DFT results

With PBEsol on HSE06 geometries, we obtain for a F atom occupying a C lattice site paired with a vanadium atom occupying a Si lattice site in 4H-silicon carbide (4H, charge +2, S = 1, hexagonal C site and quasi-cubic Si site, approximately C1 symmetry) an integrated spin density summed over all C sites of 0.03 electrons, an integrated spin density summed over all F sites of 0.06 electrons, an integrated spin density summed over all Si sites of 0.15 electrons and an integrated spin density summed over all V sites of 1.75 electrons.